Computed values

We ran ωB97M-V/SMD//B3LYP-D4 on the oxidation of the Ge–H bond in the Ge cluster model GeH(GeH3)2-H by H2O2 in aqueous solution (no further explicit waters, etchant at 1 mol/L, one-step oxidation) (remark: this method missed its lab check; the change with temperature is unreliable; a closed shell was kept, though an open one is lower; B3LYP-D4 and ωB97M-V disagree, so the saddle may be misplaced; probably too high, as this functional overestimates saddles with a long O-O bond; ωB97M-V's barriers for Ge and SiGe are far above those from measured etch rates) and found that its Δ‡G at 80 °C (greatest increase from the reactants or any preceding local minimum) is 168.9 kJ mol⁻¹ and its decadic logarithm of the Eyring–Polanyi rate per bond in s⁻¹ at 80 °C with etchant at 1 mol dm⁻³ is -12.1.

When the aqueous oxidation of the Si-Ge bond of Si(OSiH3)2(GeH3)-GeH3 (a cluster model of SiGe under its native oxide) by peracetic acid (3 further explicit waters, etchant at 1 mol/L, multistep oxidation) is calculated with ωB97M-V/SMD//B3LYP-D4 (remark: this method missed its lab check; the change with temperature is unreliable; ωB97M-V's barriers for Ge and SiGe are far above those from measured etch rates), the Δ‡G at 80 °C (greatest increase from the reactants or any preceding local minimum) is 91.4 kJ mol⁻¹ and the decadic logarithm of the Eyring–Polanyi rate per bond in s⁻¹ at 80 °C with etchant at 1 mol dm⁻³ is -0.7.

We ran ωB97M-V/SMD//B3LYP-D4 on the aqueous GeF3-OSiH3 + H3PO4 reaction (Ge–O cleavage, SiGe oxide cluster model) (3 additional explicit water molecules, 1 M etchant, associative mechanism) (remark: this method missed its lab check; the change with temperature is unreliable) and found that its Δ‡G at 80 °C (greatest increase from the reactants or any preceding local minimum) is 54.2 kJ mol⁻¹, its decadic logarithm of the Eyring–Polanyi rate per bond in s⁻¹ at 80 °C with etchant at 1 mol dm⁻³ is 4.8, its Δ‡G at 160 °C (greatest increase from the reactants or any preceding local minimum) is 60.5 kJ mol⁻¹ and its decadic logarithm of the Eyring–Polanyi rate per bond in s⁻¹ at 160 °C with etchant at 1 mol dm⁻³ is 5.7.

We ran ωB97M-V/SMD//B3LYP-D4 on the H2O2-induced oxidation in water of the Ge–Si linkage in a Ge(SiH3)(OH)2–SiH3 cluster representing SiGe (3 more waters included explicitly, 1 mol dm⁻³ etchant, oxidation proceeds stepwise) (remark: this method missed its lab check; the change with temperature is unreliable; ωB97M-V's barriers for Ge and SiGe are far above those from measured etch rates) and found that its Δ‡G at 80 °C (greatest increase from the reactants or any preceding local minimum) is 97.1 kJ mol⁻¹ and its decadic logarithm of the Eyring–Polanyi rate per bond in s⁻¹ at 80 °C with etchant at 1 mol dm⁻³ is -1.5.

We ran ωB97M-V/SMD//B3LYP-D4 on the aqueous cleavage of the Ge-O bond of GeCl3-OGeH3 (a cluster model of GeO2) by HF2⁻ (3 further explicit waters, etchant at 1 mol/L, associative path) (remark: this method missed its lab check; the change with temperature is unreliable; rough, as its top isn't a saddle) and found that its Δ‡G at 80 °C (greatest increase from the reactants or any preceding local minimum) is 49.2 kJ mol⁻¹ and its decadic logarithm of the Eyring–Polanyi rate per bond in s⁻¹ at 80 °C with etchant at 1 mol dm⁻³ is 5.6.

We ran ωB97M-V/SMD//B3LYP-D4 on the aqueous cleavage of the Si-Si bond of Si(OH)3-SiH3 (a cluster model of silicon) by HF with acetic acid (3 further explicit waters, etchant at 1 mol/L, its parts already together, associative path) (remark: this method missed its lab check; the change with temperature is unreliable) and found that its Δ‡G at 80 °C (greatest increase from the reactants or any preceding local minimum) is 78.3 kJ mol⁻¹ and its log10 of the Eyring rate constant per bond (s⁻¹) at 80 °C and 1 M preassociated etchant is 1.3.

When the aqueous cleavage of the Si-N bond of Si(NHSiH3)2(OH)-NHSiH3 (a cluster model of silicon nitride) by NH2OH (by its O) (3 additional explicit water molecules, 1 M etchant, associative mechanism) is calculated with ωB97M-V/SMD//B3LYP-D4 (remark: this method missed its lab check; the change with temperature is unreliable; ωB97M-V's Si-N barriers are far below those from measured etch rates), the Δ‡G at 80 °C (greatest increase from the reactants or any preceding local minimum) is 76.9 kJ mol⁻¹ and the decadic logarithm of the Eyring–Polanyi rate per bond in s⁻¹ at 80 °C with etchant at 1 mol dm⁻³ is 1.5.

When acid hydrolysis of the Zr–O bond in the ZrO2 cluster model Zr(OH)2F-OZr(OH)3 by aqueous H3O⁺ (hydrolytic pathway, 1 M etchant, 3 added explicit waters) is calculated with ωB97M-V/SMD//B3LYP-D4 (remark: this method missed its lab check; the change with temperature is unreliable; the metal has fewer neighbors than in many solids, so may react far more easily than its film; the metal may hold too few waters; ωB97M-V's barriers on metals are below measured ones; forms with a further bridge, which can be much lower, were left out), the Δ‡G at 80 °C (greatest increase from the reactants or any preceding local minimum) is 62.6 kJ mol⁻¹, the decadic logarithm of the Eyring–Polanyi rate per bond in s⁻¹ at 80 °C with etchant at 1 mol dm⁻³ is 3.6, the Δ‡G at 160 °C (greatest increase from the reactants or any preceding local minimum) is 65.2 kJ mol⁻¹ and the decadic logarithm of the Eyring–Polanyi rate per bond in s⁻¹ at 160 °C with etchant at 1 mol dm⁻³ is 5.1.

When the aqueous Si(OH)3-OSi(OH)F2 + F⁻ reaction (Si–O cleavage, SiO2 cluster model) (3 additional explicit water molecules, 1 M etchant, associative mechanism) is calculated with ωB97M-V/SMD//B3LYP-D4 (remark: this method missed its lab check; the change with temperature is unreliable), the Δ‡G at 80 °C (greatest increase from the reactants or any preceding local minimum) is 42.4 kJ mol⁻¹ and the decadic logarithm of the Eyring–Polanyi rate per bond in s⁻¹ at 80 °C with etchant at 1 mol dm⁻³ is 6.6.

When the aqueous cleavage of the Ga-P bond of Ga(OH)2(H2O)-PH2 (a cluster model of GaP) by HF (3 further explicit waters, etchant at 1 mol/L, a path on which the metal first binds the new group) is calculated with ωB97M-V/SMD//B3LYP-D4 (remark: this method missed its lab check; the change with temperature is unreliable; the metal has fewer neighbors than in many solids, so may react far more easily than its film; the metal may hold too few waters; ωB97M-V's barriers on metals are below measured ones), the Δ‡G at 80 °C (greatest increase from the reactants or any preceding local minimum) is 77.2 kJ mol⁻¹ and the decadic logarithm of the Eyring–Polanyi rate per bond in s⁻¹ at 80 °C with etchant at 1 mol dm⁻³ is 1.4.

We ran ωB97M-V/SMD//B3LYP-D4 on H3PO4-mediated Ge–Si bond scission in the SiGe model cluster Ge(SiH3)(OH)2-SiH3 in water (adduct-free direct pathway, 1 M etchant, 3 added explicit waters) (remark: this method missed its lab check; the change with temperature is unreliable; ωB97M-V's barriers for Ge and SiGe are far above those from measured etch rates) and found that its Δ‡G at 80 °C (greatest increase from the reactants or any preceding local minimum) is 171.7 kJ mol⁻¹, its decadic logarithm of the Eyring–Polanyi rate per bond in s⁻¹ at 80 °C with etchant at 1 mol dm⁻³ is -12.5, its Δ‡G at 160 °C (greatest increase from the reactants or any preceding local minimum) is 190.5 kJ mol⁻¹ and its decadic logarithm of the Eyring–Polanyi rate per bond in s⁻¹ at 160 °C with etchant at 1 mol dm⁻³ is -10.0.

When the wet-etch step in which aqueous HF2⁻ and NH4⁺ together break the Si-O bond of the SiO2 model Si(OSiH3)2F-OSiH3 (3 more waters included explicitly, 1 mol dm⁻³ etchant with its components already associated, proceeds associatively) is calculated with ωB97M-V/SMD//B3LYP-D4 (remark: this method missed its lab check; the change with temperature is unreliable), the Δ‡G at 80 °C (greatest increase from the reactants or any preceding local minimum) is 65.5 kJ mol⁻¹ and the log10 of the Eyring rate constant per bond (s⁻¹) at 80 °C and 1 M preassociated etchant is 3.2.

When the H3PO4 pathway for Si–N cleavage of the SiO_xN_y model cluster Si(OSiH3)3-NHSiH3 in water (3 additional explicit water molecules, 1 M etchant, associative mechanism) is calculated with ωB97M-V/SMD//B3LYP-D4 (remark: this method missed its lab check; the change with temperature is unreliable; ωB97M-V's Si-N barriers are far below those from measured etch rates), the Δ‡G at 80 °C (greatest increase from the reactants or any preceding local minimum) is 69.1 kJ mol⁻¹, the decadic logarithm of the Eyring–Polanyi rate per bond in s⁻¹ at 80 °C with etchant at 1 mol dm⁻³ is 2.6, the Δ‡G at 160 °C (greatest increase from the reactants or any preceding local minimum) is 87.3 kJ mol⁻¹ and the decadic logarithm of the Eyring–Polanyi rate per bond in s⁻¹ at 160 °C with etchant at 1 mol dm⁻³ is 2.4.

When the aqueous oxidation of the Si-Ge bond of SiH2(GeH3)-GeH3 (a cluster model of SiGe) by peracetic acid (3 further explicit waters, etchant at 1 mol/L, one-step oxidation) is calculated with ωB97M-V/SMD//B3LYP-D4 (remark: this method missed its lab check; the change with temperature is unreliable; ωB97M-V's barriers for Ge and SiGe are far above those from measured etch rates), the Δ‡G at 80 °C (greatest increase from the reactants or any preceding local minimum) is 128.6 kJ mol⁻¹ and the decadic logarithm of the Eyring–Polanyi rate per bond in s⁻¹ at 80 °C with etchant at 1 mol dm⁻³ is -6.1.

We ran ωB97M-V/SMD//B3LYP-D4 on Zr–N bond breaking by acid (H3O⁺) hydrolysis at an oxidized zirconium nitride surface in water (cluster model: Zr(OH)3-NH2) (hydrolytic pathway, 1 M etchant, 3 added explicit waters) (remark: this method missed its lab check; the change with temperature is unreliable; the metal has fewer neighbors than in many solids, so may react far more easily than its film; the metal may hold too few waters; ωB97M-V's barriers on metals are below measured ones) and found that its Δ‡G at 80 °C (greatest increase from the reactants or any preceding local minimum) is 54.9 kJ mol⁻¹, its decadic logarithm of the Eyring–Polanyi rate per bond in s⁻¹ at 80 °C with etchant at 1 mol dm⁻³ is 4.8, its Δ‡G at 160 °C (greatest increase from the reactants or any preceding local minimum) is 55.7 kJ mol⁻¹ and its decadic logarithm of the Eyring–Polanyi rate per bond in s⁻¹ at 160 °C with etchant at 1 mol dm⁻³ is 6.2.

When the H3PO4 pathway for Si–N cleavage of the SiO_xN_y model cluster Si(OSiH3)(NH2)2-NHSiH3 in water (3 additional explicit water molecules, 1 M etchant, associative mechanism) is calculated with ωB97M-V/SMD//B3LYP-D4 (remark: this method missed its lab check; the change with temperature is unreliable; probably overstates the barrier, as another protonated group would leave first; ωB97M-V's Si-N barriers are far below those from measured etch rates), the Δ‡G at 80 °C (greatest increase from the reactants or any preceding local minimum) is 46.2 kJ mol⁻¹, the decadic logarithm of the Eyring–Polanyi rate per bond in s⁻¹ at 80 °C with etchant at 1 mol dm⁻³ is 6.0, the Δ‡G at 160 °C (greatest increase from the reactants or any preceding local minimum) is 49.3 kJ mol⁻¹ and the decadic logarithm of the Eyring–Polanyi rate per bond in s⁻¹ at 160 °C with etchant at 1 mol dm⁻³ is 7.0.

When the aqueous cleavage of the Si-N bond of Si(NHSiH3)2(OH)-NHSiH3 (a cluster model of silicon nitride) by water (helped by NH3) (3 further explicit waters, etchant at 1 mol/L, associative path) is calculated with ωB97M-V/SMD//B3LYP-D4 (remark: this method missed its lab check; the change with temperature is unreliable; ωB97M-V's Si-N barriers are far below those from measured etch rates), the Δ‡G at 80 °C (greatest increase from the reactants or any preceding local minimum) is 83.3 kJ mol⁻¹ and the decadic logarithm of the Eyring–Polanyi rate per bond in s⁻¹ at 80 °C with etchant at 1 mol dm⁻³ is 0.5.

When Si–O scission in Si(OH)3-OH by H2PO4⁻(aq) (3 additional explicit water molecules, 1 M etchant, associative mechanism) is calculated with ωB97M-V/SMD//B3LYP-D4 (remark: this method missed its lab check; the change with temperature is unreliable), the Δ‡G at 80 °C (greatest increase from the reactants or any preceding local minimum) is 68.7 kJ mol⁻¹, the decadic logarithm of the Eyring–Polanyi rate per bond in s⁻¹ at 80 °C with etchant at 1 mol dm⁻³ is 2.7, the Δ‡G at 160 °C (greatest increase from the reactants or any preceding local minimum) is 83.5 kJ mol⁻¹ and the decadic logarithm of the Eyring–Polanyi rate per bond in s⁻¹ at 160 °C with etchant at 1 mol dm⁻³ is 2.9.

When the aqueous cleavage of the Si-O bond of SiF3-OB(OH)3⁻ (a cluster model of borosilicate glass) by HF2⁻ (3 further explicit waters, etchant at 1 mol/L, associative path) is calculated with ωB97M-V/SMD//B3LYP-D4 (remark: this method missed its lab check; the change with temperature is unreliable; continuum solvation is poor at so high a charge), the Δ‡G at 80 °C (greatest increase from the reactants or any preceding local minimum) is 45.3 kJ mol⁻¹ and the decadic logarithm of the Eyring–Polanyi rate per bond in s⁻¹ at 80 °C with etchant at 1 mol dm⁻³ is 6.2.

We ran ωB97M-V/SMD//B3LYP-D4 on aqueous Si-N scission of Si(NH2)2F-NHSiH3 (SiN cluster model) by 2 HF (3 more waters included explicitly, 1 mol dm⁻³ etchant with its components already associated, proceeds associatively) (remark: this method missed its lab check; the change with temperature is unreliable; probably overstates the barrier, as another protonated group would leave first; ωB97M-V's Si-N barriers are far below those from measured etch rates) and found that its Δ‡G at 80 °C (greatest increase from the reactants or any preceding local minimum) is 52.3 kJ mol⁻¹ and its log10 of the Eyring rate constant per bond (s⁻¹) at 80 °C and 1 M preassociated etchant is 5.1.

When the aqueous cleavage of the Si-C bond of Si(OH)3-CH2CH2SiH3 (a cluster model of SiC or SiCO) by water (3 further explicit waters, in pure water, direct path with no adduct) is calculated with ωB97M-V/SMD//B3LYP-D4 (remark: this method missed its lab check; the change with temperature is unreliable), the Δ‡G at 80 °C (greatest increase from the reactants or any preceding local minimum) is 210.8 kJ mol⁻¹, the log₁₀(k_TST/s⁻¹) per bond (pure H₂O, 80 °C) is -18.3, the Δ‡G at 160 °C (greatest increase from the reactants or any preceding local minimum) is 225.8 kJ mol⁻¹ and the log₁₀(k_TST/s⁻¹) per bond (pure H₂O, 160 °C) is -14.3.

When aqueous-phase Zr–O bond scission via O-attack of NH2OH on the ZrO2 model cluster Zr(OH)3-OZr(OH)3 (adduct-free direct pathway, 1 M etchant, 3 added explicit waters) is calculated with ωB97M-V/SMD//B3LYP-D4 (remark: this method missed its lab check; the change with temperature is unreliable; the metal has fewer neighbors than in many solids, so may react far more easily than its film; the metal may hold too few waters; ωB97M-V's barriers on metals are below measured ones; forms with a further bridge, which can be much lower, were left out), the Δ‡G at 80 °C (greatest increase from the reactants or any preceding local minimum) is 51.2 kJ mol⁻¹ and the decadic logarithm of the Eyring–Polanyi rate per bond in s⁻¹ at 80 °C with etchant at 1 mol dm⁻³ is 5.3.

We ran ωB97M-V/SMD//B3LYP-D4 on the aqueous cleavage of the Si-Si bond of SiH(OSiH3)(SiH3)-SiH3 (a cluster model of silicon's native oxide) by HF (3 additional explicit water molecules, 1 M etchant, associative mechanism) (remark: this method missed its lab check; the change with temperature is unreliable) and found that its Δ‡G at 80 °C (greatest increase from the reactants or any preceding local minimum) is 96.4 kJ mol⁻¹ and its decadic logarithm of the Eyring–Polanyi rate per bond in s⁻¹ at 80 °C with etchant at 1 mol dm⁻³ is -1.4.

When the aqueous cleavage of the B-N bond of B(NH2)(OH)-NHB(NH2)2 (a cluster model of boron nitride) by HF with H3O⁺ (3 more waters included explicitly, 1 mol dm⁻³ etchant with its components already associated, proceeds associatively) is calculated with ωB97M-V/SMD//B3LYP-D4 (remark: this method missed its lab check; the change with temperature is unreliable; probably overstates the barrier, as another protonated group would leave first; rough, as its top isn't a saddle), the Δ‡G at 80 °C (greatest increase from the reactants or any preceding local minimum) is 70.3 kJ mol⁻¹ and the log10 of the Eyring rate constant per bond (s⁻¹) at 80 °C and 1 M preassociated etchant is 2.5.

When Si-N bond scission by aqueous H3PO4 in Si(OH)3-NH2 (a model cluster for Si3N4) (1 further explicit water, etchant at 1 mol/L, associative path) is calculated with ωB97M-V/SMD//B3LYP-D4 (remark: this method missed its lab check; the change with temperature is unreliable; ωB97M-V's Si-N barriers are far below those from measured etch rates), the Δ‡G at 80 °C (greatest increase from the reactants or any preceding local minimum) is 24.9 kJ mol⁻¹, the decadic logarithm of the Eyring–Polanyi rate per bond in s⁻¹ at 80 °C with etchant at 1 mol dm⁻³ is 9.2, the Δ‡G at 160 °C (greatest increase from the reactants or any preceding local minimum) is 23.8 kJ mol⁻¹ and the decadic logarithm of the Eyring–Polanyi rate per bond in s⁻¹ at 160 °C with etchant at 1 mol dm⁻³ is 10.1.

We ran ωB97M-V/SMD//B3LYP-D4 on the aqueous oxidation of the Si-As bond of SiH2(OH)-AsH2 (a cluster model of arsenic-doped silicon) by peracetic acid (3 more waters included explicitly, 1 mol dm⁻³ etchant, oxidation proceeds stepwise) (remark: this method missed its lab check; the change with temperature is unreliable; B3LYP-D4 and ωB97M-V disagree, so the saddle may be misplaced) and found that its Δ‡G at 80 °C (greatest increase from the reactants or any preceding local minimum) is 102.7 kJ mol⁻¹ and its decadic logarithm of the Eyring–Polanyi rate per bond in s⁻¹ at 80 °C with etchant at 1 mol dm⁻³ is -2.3.

We ran ωB97M-V/SMD//B3LYP-D4 on the aqueous-phase reaction of OH⁻ with Si(SiH3)2F-SiH3 (Si cluster model) that breaks the Si-Si bond (3 additional explicit water molecules, 1 M etchant, associative mechanism) (remark: this method missed its lab check; the change with temperature is unreliable; rough, as its top isn't a saddle) and found that its Δ‡G at 80 °C (greatest increase from the reactants or any preceding local minimum) is 26.5 kJ mol⁻¹ and its decadic logarithm of the Eyring–Polanyi rate per bond in s⁻¹ at 80 °C with etchant at 1 mol dm⁻³ is 8.9.

We ran ωB97M-V/SMD//B3LYP-D4 on water-induced Si–O bond rupture in a low-κ organosilicate modeled as a Si(CH3)(OH)2-OSi(OH)3 cluster in aqueous solution (neat H₂O, associative path, 3 added explicit H₂O) (remark: this method missed its lab check; the change with temperature is unreliable) and found that its Δ‡G at 80 °C (greatest increase from the reactants or any preceding local minimum) is 112.9 kJ mol⁻¹, its log₁₀(k_TST/s⁻¹) per bond (pure H₂O, 80 °C) is -3.8, its Δ‡G at 160 °C (greatest increase from the reactants or any preceding local minimum) is 129.7 kJ mol⁻¹ and its log₁₀(k_TST/s⁻¹) per bond (pure H₂O, 160 °C) is -2.7.

When the aqueous cleavage of the Si-H bond of Si(GeH3)3-H (a cluster model of SiGe) by OH⁻ (3 further explicit waters, etchant at 1 mol/L, associative path) is calculated with ωB97M-V/SMD//B3LYP-D4 (remark: this method missed its lab check; the change with temperature is unreliable), the Δ‡G at 80 °C (greatest increase from the reactants or any preceding local minimum) is 89.1 kJ mol⁻¹ and the decadic logarithm of the Eyring–Polanyi rate per bond in s⁻¹ at 80 °C with etchant at 1 mol dm⁻³ is -0.3.

We ran ωB97M-V/SMD//B3LYP-D4 on the aqueous cleavage of the Si-Si bond of Si(OSiH3)2(SiH3)-SiH3 (a cluster model of silicon under its native oxide) by OH⁻ (3 further explicit waters, etchant at 1 mol/L, associative path) (remark: this method missed its lab check; the change with temperature is unreliable; rough, as its top isn't a saddle) and found that its Δ‡G at 80 °C (greatest increase from the reactants or any preceding local minimum) is 46.3 kJ mol⁻¹ and its decadic logarithm of the Eyring–Polanyi rate per bond in s⁻¹ at 80 °C with etchant at 1 mol dm⁻³ is 6.0.

When the aqueous oxidation of the Ge-Si bond of GeH(SiH3)2-SiH3 (a cluster model of SiGe) by H2O2 (3 further explicit waters, etchant at 1 mol/L, one-step oxidation) is calculated with ωB97M-V/SMD//B3LYP-D4 (remark: this method missed its lab check; the change with temperature is unreliable; ωB97M-V's barriers for Ge and SiGe are far above those from measured etch rates), the Δ‡G at 80 °C (greatest increase from the reactants or any preceding local minimum) is 140.4 kJ mol⁻¹ and the decadic logarithm of the Eyring–Polanyi rate per bond in s⁻¹ at 80 °C with etchant at 1 mol dm⁻³ is -7.9.

We ran ωB97M-V/SMD//B3LYP-D4 on the aqueous cleavage of the Si-N bond of Si(NHSiH3)2(OH)-NHSiH3 (a cluster model of silicon nitride) by H2SO4 (3 further explicit waters, etchant at 1 mol/L, its parts already together, associative path) (remark: this method missed its lab check; the change with temperature is unreliable; ωB97M-V's Si-N barriers are far below those from measured etch rates) and found that its Δ‡G at 80 °C (greatest increase from the reactants or any preceding local minimum) is 30.8 kJ mol⁻¹, its log10 of the Eyring rate constant per bond (s⁻¹) at 80 °C and 1 M preassociated etchant is 8.3, its Δ‡G at 160 °C (greatest increase from the reactants or any preceding local minimum) is 47.8 kJ mol⁻¹ and its log10 of the Eyring rate constant per bond (s⁻¹) at 160 °C and 1 M preassociated etchant is 7.2.